Crystal; System; Method; Remark; ⁶⁷Zn quadrupole coupling constant (C_Q) [MHz]; Electric-field-gradient (EFG) asymmetry η
amorphous InGaZnO4 of low density (5.53 g/cm³); "Zn atom (bonded to 4 O and 1 H; to 4 O without the defect; 2.18 Å from the defect) at interstitial H (charge -1; as H on metal; nearest metals In at 1.9 Å, In at 2.0 Å, Zn at 2.2 Å, Ga at 3.2 Å and Zn at 3.3 Å)"; DFT (r2SCAN); "such values missed their lab check; a learned potential made the glass; usually not the lowest form at this charge"; -16.8; 0.81